{"compound": "LaPd2Si2", "space_group": "I4/mmm, No. 139", "system": "in the LaMn2Si2 lattice", "method": "DFT-PBE", "out-of-plane (c-axis) ρλ product [10⁻¹⁶ Ω m²]": 9.557}
{"compound": "AlNi", "space_group": "P3m1, No. 156", "method": "DFT-PBE", "out-of-plane (c-axis) ρλ product [10⁻¹⁶ Ω m²]": 15.06}
{"compound": "Hf2TiC3", "space_group": "P-3m1, No. 164", "method": "DFT-PBEsol", "out-of-plane (c-axis) ρλ product [10⁻¹⁶ Ω m²]": 23.04}
{"compound": "PdTe2", "space_group": "P-3m1", "method": "rev-vdW-DF2", "remark": "doubtful", "out-of-plane (c-axis) ρλ product [10⁻¹⁶ Ω m²]": 15.01}
{"compound": "Ta2NbC2Si", "space_group": "I4mm, No. 107", "method": "DFT-PBEsol", "remark": "doubtful", "out-of-plane (c-axis) ρλ product [10⁻¹⁶ Ω m²]": 69.17}
{"compound": "LuPb2", "space_group": "I4/mmm", "method": "DFT-PBE", "out-of-plane (c-axis) ρλ product [10⁻¹⁶ Ω m²]": 10.70}
{"compound": "HfZrTiN3", "space_group": "I4mm, No. 107", "method": "DFT-PBEsol", "out-of-plane (c-axis) ρλ product [10⁻¹⁶ Ω m²]": 16.40}
{"compound": "NbP", "space_group": "P-6m2", "method": "AM05", "out-of-plane (c-axis) ρλ product [10⁻¹⁶ Ω m²]": 30.48}
{"compound": "HfTaNbN3", "space_group": "I4mm, No. 107", "method": "DFT-PBE", "remark": "doubtful", "out-of-plane (c-axis) ρλ product [10⁻¹⁶ Ω m²]": 20.64}
{"compound": "AgAl", "space_group": "P-3m1", "method": "DFT-PBEsol", "out-of-plane (c-axis) ρλ product [10⁻¹⁶ Ω m²]": 13.28}
{"compound": "VW2CN2", "space_group": "P3m1, No. 156", "method": "DFT-PBEsol", "out-of-plane (c-axis) ρλ product [10⁻¹⁶ Ω m²]": 12.77}
{"compound": "hcp Tc", "space_group": "P63/mmc, No. 194", "method": "DFT-r2SCAN", "out-of-plane (c-axis) ρλ product [10⁻¹⁶ Ω m²]": 3.868}
{"compound": "Ni2In3", "space_group": "P-3m1", "method": "DFT-PBEsol", "out-of-plane (c-axis) ρλ product [10⁻¹⁶ Ω m²]": 18.62}
{"compound": "theta-Al2Cu", "method": "DFT-PBE", "out-of-plane (c-axis) ρλ product [10⁻¹⁶ Ω m²]": 6.686}
{"compound": "LiAs", "space_group": "P4/mmm, No. 123", "method": "DFT-PBE", "out-of-plane (c-axis) ρλ product [10⁻¹⁶ Ω m²]": 22.84}
{"compound": "L10 NiCu", "method": "LDA (VWN)", "out-of-plane (c-axis) ρλ product [10⁻¹⁶ Ω m²]": 8.803}
{"compound": "TlBi2", "space_group": "P6/mmm, No. 191", "method": "DFT-PBEsol", "out-of-plane (c-axis) ρλ product [10⁻¹⁶ Ω m²]": 8.177}
{"compound": "CaCu2Ge2", "space_group": "I4/mmm", "method": "DFT-PBEsol", "out-of-plane (c-axis) ρλ product [10⁻¹⁶ Ω m²]": 9.317}
{"compound": "Al2Ir", "space_group": "P4/mmm, No. 123", "method": "DFT-PBE", "out-of-plane (c-axis) ρλ product [10⁻¹⁶ Ω m²]": 15.96}
{"compound": "NbZr2N3", "space_group": "P-3m1, No. 164", "system": "in the HfZr2N3 lattice", "method": "DFT-PBEsol", "out-of-plane (c-axis) ρλ product [10⁻¹⁶ Ω m²]": 8.240}
{"compound": "NiAgAl2", "space_group": "R-3m, No. 166", "method": "DFT-PBEsol", "out-of-plane (c-axis) ρλ product [10⁻¹⁶ Ω m²]": 9.411}
{"compound": "LuRu2Si2", "space_group": "I4/mmm, No. 139", "method": "DFT-PBEsol", "out-of-plane (c-axis) ρλ product [10⁻¹⁶ Ω m²]": 9.500}
{"compound": "hcp Pb", "space_group": "P63/mmc", "method": "DFT-PBE", "out-of-plane (c-axis) ρλ product [10⁻¹⁶ Ω m²]": 8.213}
{"compound": "AlB2-type ZrB2", "space_group": "P6/mmm", "method": "DFT-PBE", "out-of-plane (c-axis) ρλ product [10⁻¹⁶ Ω m²]": 24.66}
{"compound": "Zr2NbCN2", "space_group": "P-3m1, No. 164", "system": "in the Zr2VCN2 lattice", "method": "DFT-PBE", "out-of-plane (c-axis) ρλ product [10⁻¹⁶ Ω m²]": 11.38}
{"compound": "LuNi2Ga2C", "space_group": "I4/mmm, No. 139", "method": "DFT-PBE", "out-of-plane (c-axis) ρλ product [10⁻¹⁶ Ω m²]": 11.62}
{"compound": "CaCu2Si2", "space_group": "I4/mmm", "method": "DFT-PBEsol", "out-of-plane (c-axis) ρλ product [10⁻¹⁶ Ω m²]": 9.610}
{"compound": "TiCrC", "space_group": "R3m, No. 160", "method": "DFT-PBE", "out-of-plane (c-axis) ρλ product [10⁻¹⁶ Ω m²]": 12.74}
{"compound": "1T-PtTe2", "system": "in the VTe2 lattice", "method": "PBE+D3(BJ)", "out-of-plane (c-axis) ρλ product [10⁻¹⁶ Ω m²]": 10.31}
{"compound": "Ta2VCN2", "space_group": "P3m1", "system": "on the lattice of Ta2NbCN2", "method": "DFT-PBEsol", "remark": "doubtful", "out-of-plane (c-axis) ρλ product [10⁻¹⁶ Ω m²]": 133.6}
{"compound": "AuPdSnBi", "space_group": "P3m1, No. 156", "method": "DFT-PBEsol", "out-of-plane (c-axis) ρλ product [10⁻¹⁶ Ω m²]": 14.39}
{"compound": "RuCoNiAl3", "space_group": "P4mm, No. 99", "method": "DFT-PBE", "out-of-plane (c-axis) ρλ product [10⁻¹⁶ Ω m²]": 26.82}